DFT results

According to r2SCAN+rVV10, a single Mo adatom on a single pseudomorphic layer of Ti on Ta(110) (remark: this method missed its lab check on metal adatoms; the program warned about an electronic state; the added element's arrangement is assumed) has an adatom adsorption energy E_ads (gas-phase atom as zero, negative if bound) of -3.933 eV.
According to r2SCAN+rVV10, the reaction O-H* + Ru(dmpd)2 → O-Ru(dmpd)* + Hdmpd (Ru(dmpd)2 = bis(2,4-dimethylpentadienyl)ruthenium) at a full inhibitor layer of bis(dimethylamino)dimethylsilane (bound by SiMe2(NMe2)2 + H* → SiC4H12N* + C2H7N; 0.7 per nm²) on methylated a-SiO2 slab modeling SiOCH, bearing 2.8 Si-CH3 groups and 1.4 OH groups per nm² (1.45 nm² periodic slab model) (remark: not checked against measurements; a higher saddle may lie on the way; from a constrained structure, not a true saddle; one patch of a glass that a learned potential made; the slab may have a lower form; the true top may be higher) has an ETS relative to the separated reactants of 2.14 eV, a transition-state energy relative to the adsorbed state of 2.87 eV and an inhibitor-induced shift in transition-state energy (inhibited minus uninhibited surface, each at its best site) of 1.71 eV.
At the r2SCAN + a Boltzmann size-effect model level, FeB-type HfSi (Pnma) ((001) top surface, current along [010], single crystal with fully diffuse surfaces) (remark: not checked against measurements; its bulk resistivity comes from a calculation that missed its lab check) shows an electrical resistivity as a 5 nm thin film at 295 K of 36.5 μΩ·cm, an electrical resistivity as a 10 nm thin film at 295 K of 27.9 μΩ·cm and an electrical resistivity as a 20 nm thin film at 295 K of 22.7 μΩ·cm.
According to DFT (r2SCAN), Si vacancy in IrSi (Pnma) (remark: not checked against measurements; the perfect crystal would probably distort at 0 K; a lower path may exist; the crystal distorts easily, so it may depend on the cell) has an activation volume of migration along the c axis of 3.1 Å^3 and an unstable-mode frequency (magnitude) at the saddle point for diffusion along [001] of 2.3 THz.
According to ωB97X-D3(BJ), the gas-phase reaction MoH2Cp2 + SiH3OH → MoH(OSiH3)Cp2 + H2 (second reactant: a molecular model of a lone silanol, in its smallest model; surface modeled: silica) has a ΔS‡ (298 K, 1 bar, singlet path, vs. separated reactants) of -157.3 J/(mol K) and a ZPVE term in the enthalpy barrier for the singlet channel with respect to infinitely separated reactants of -8.3 kJ mol⁻¹.
At the RPBE//r2SCAN+rVV10 level, the reaction GeH3* + H* → GeH2* + H2(g) (elimination from an adsorbed fragment; the group's H leaves with the other site's H) at neighbouring atoms of two dimers in one row (Ge-GeH3 and Ge-H) on H-terminated Ge(001)-(2×1) except at the reaction site (2.56 nm² simulation cell) (remark: not checked against measurements) shows a reaction energy ΔEr to the isolated products of 0.61 eV and a ΔE(ads. products), pre-desorption reaction energy of 1.88 eV.
At the HSE06-D3(BJ)//r2SCAN+rVV10 level, the reaction ZrH4* → Zr vacancy + ZrH4(g) at a top Zr atom (originally bonded to already come out onto the surface, 6.4 Å from its site, and has 6 F) on fluorinated monoclinic ZrO2(-111), with 18.0 F per nm² (in a rebuilt form of the surface, 1.33 nm² cell) (remark: not checked against measurements; includes a rearrangement of the surface; the surface has many rebuilt forms, and lower ones may exist; the surface is metastable, as it has a lower form) shows an E_des(etch product) of 4.44 eV.
According to rev-vdW-DF2, the H-elimination step SiHN(C(CH3)(NCH3))(CH3)(ad) → SiN(C(CH3)(NCH3))(CH3)(ad) + H(ad) on Ir(111) has a transition-state Si–H bond length for the bond being broken of 1.58 Å, an abs(ν_imag) at the TS, rigid slab of 678 1/cm, a net QTAIM charge on the adsorbate in the transition state of 0.40 e and a change in forward activation energy on including zero-point energy of -0.11 eV.
At the optB88-vdW//rev-vdW-DF2 level, the decomposition of surface-bound AlHI2 to surface-bound AlHI and iodine adatom on Mo(110) (remark: the same calculation in rev-vdW-DF2 missed its lab check; a bond is so stretched that an adsorbate may be little more than its pieces) shows an energy barrier for the surface reaction from the adsorbed initial state of 0.14 eV.
According to DD-RSH-CAM, interstitial Si in ZnTe (F-43m) (remark: a lower state may be missing; a further charge may be stable; this method missed its lab check) has a most positive thermodynamically stable charge state of 2 e.
At the PBE0-D3(BJ) on r2SCAN+rVV10 geometries level, one H2 molecule in Si4O5N2 (amorphous) (diffusion bottleneck of a single cell, in an Si7N3O4 ring, centered 2.22 Å from the closest atom of the guest-free glass, closest contact d(H–O) = 2.25 Å) (remark: not checked against measurements; a learned potential made the glass) shows a permeation barrier (highest point on the lowest-barrier path through the glass, relative to the free gas) of 0.20 eV and an ETS − E_min for diffusion (TS: highest point of the easiest path through the glass, min: lowest-energy site) of 0.34 eV.
According to HSE06 on r2SCAN geometries, an O atom (bonded to 2 In, 1 Ga and 1 Zn; 3.99 Å from the defect) at interstitial H (charge +1; as a hydroxyl; nearest metals In at 2.5 Å, In at 2.7 Å, In at 2.7 Å, Ga at 2.7 Å and Ga at 2.8 Å) in a-InGaZnO4 (remark: such values missed their lab check; a learned potential made the glass) has a nuclear quadrupole coupling constant C_Q of ¹⁷O of -2.65 MHz.
According to r2SCAN+rVV10, a Mg adatom on W(110) (not reacted with the substrate) (remark: this method missed its lab check) has an E_bind vs. free atom (> 0 if bound) of 2.43 eV.
According to r2SCAN with a full core hole, an O atom (neighbours Ga at 1.84 Å (which has 4 O), Ga at 1.87 Å (4 O), Ga at 2.01 Å (5 O)) in a-Ga2O3 (pristine, quenched model 4, 1 eV broadening, energies calibrated against the measured ZnO peak) (remark: not checked against measurements; a learned potential made the glass) has an absolute height of the 1st of 3 peaks in the oxygen K-edge absorption spectrum of 1.21 Mb, an O K-edge XAS peak cross-section (peak 2 of 3) of 0.74 Mb and an absolute height of the 3rd of 3 oxygen K-edge absorption peaks of 0.51 Mb.
At the r2SCAN+rVV10 level, O on S's site in free-standing monolayer SnS (puckered) (remark: one charge is never the lowest in HSE06 (negative U); such values missed their lab check) shows an acceptor ionization energy (0/-1) of 2.04 eV, a trap depth Ec − Et (0/-1) of -0.17 eV and a Fermi-level position of the 0/-1 charge-state transition, with the vacuum level as zero of -2.91 eV.
At the r2SCAN+rVV10//rev-vdW-DF2 level, the reaction CH3CNC* + O* → CH2CNC* + OH* on Rh(111) (remark: not checked against measurements; the slab's lower magnetic state isn't used) shows a ΔE of reaction with adsorbates at infinite separation of 0.10 eV.
According to transition-state theory on optB88-vdW//r2SCAN+rVV10 (no better than guessing on published processes), the initial uptake of (cyclopentadienyl)trimethoxohafnium after the inhibitor bis(dimethylamino)dimethylsilane (100 Pa; a full layer wherever it stays) on bare W(110) versus amorphous Si3N4 with 4.3 NH2 and 4.3 NH per nm² (precursor at 10 Pa) (remark: r2SCAN+rVV10 missed its lab check on sticking probabilities; first steps on ideal surfaces, not a film's selectivity; one patch of a glass that a learned potential made; the slab has a lower form; this approach missed its lab check on selectivity; uptake on W(110) is rough) has a log10 uptake rate on W(110) minus log10 uptake rate on Si3N4 at 150 °C of -14.4, a log10 uptake rate on W(110) minus log10 uptake rate on Si3N4 at 250 °C of -12.6 and a log10 uptake rate on W(110) minus log10 uptake rate on Si3N4 at 350 °C of -11.1.
At the DD-PBE0 on r2SCAN+rVV10 geometries level, rutile TiO2 with 2 Ti replaced by Sc and 1 oxygen vacancy in a supercell of 8 formula units ((101) film strained to lattice-match SnO2, minimum-energy configuration among those sampled, P1 space group) (remark: not checked against measurements) shows a calculated band gap of 3.92 eV.
At the transition-state theory on r2SCAN+rVV10 level, tetrakis(dimethylamido)molybdenum adsorbed on bare Cu(111) (0.88 nm² cell, gas at 10 Pa) (remark: crowded by its periodic images) shows a lg θeq for molecular adsorption at 250 °C, with no reactions considered of -0.6.
At the LAK on r2SCAN geometries level, an O atom (bonded to 3 In and 1 Zn at 1.97 to 2.32 Å) in amorphous In-Ga-Zn oxide (In:Ga:Zn = 2:1:2) (defect-free, quenched sample 2) (remark: such values missed their lab check; a learned potential made the glass) shows a nuclear quadrupole coupling constant C_Q of ¹⁷O of -1.14 MHz.
At the r2SCAN+rVV10//rev-vdW-DF2 level, Ru(C6H6)(chd) adsorbed on Ru(10-15) (chd: 1,3-cyclohexadiene) (remark: the same calculation in rev-vdW-DF2 missed its lab check on binding energies; some starts fell apart, so it may be short-lived) shows a harmonic Gibbs free energy of adsorption at 10 Pa and 200 °C of -3.38 eV, a harmonic Gibbs free energy of adsorption at 10 Pa and 300 °C of -3.08 eV and a harmonic Gibbs free energy of adsorption at 10 Pa and 400 °C of -2.79 eV.
According to PBE0-D3(BJ), gaseous SiMe(NH2)3 has a μ of 0.75 D, an E(HOMO) of -6.76 eV, a calculated E_LUMO − E_HOMO of 6.43 eV, an E_ZPE of 305.5 kJ mol⁻¹, a S°(298 K) of 362 J/(mol K) and a harmonic ν̃ of the most intense IR band of 928 1/cm.
According to PBE0-D3(BJ)//ωB97X-D3(BJ), the gas-phase dissociative electron attachment e⁻ + TiMeF3 → TiMeF2 + F⁻ (remark: not checked against measurements) has a thermodynamic threshold energy at 0 K of 2.68 eV.
According to harmonic transition-state theory on RPBE//rev-vdW-DF2, the Cl-loss step SiCl2* → SiCl* + Cl* on the ScSi(010) slab (Sc/Si-terminated, bulk cell edges c < a < b) (remark: the barrier may be far too high, as the path may not begin at the reactant's lowest pose; only an estimate, as no saddle converged) has a decadic logarithm of the forward rate coefficient in s⁻¹ at 200 °C of 8.5, a decadic logarithm of the forward rate coefficient in s⁻¹ at 300 °C of 9.2, a decadic logarithm of the forward rate coefficient in s⁻¹ at 400 °C of 9.8 and a log10 of the reactive sticking probability at 300 °C of 0.0.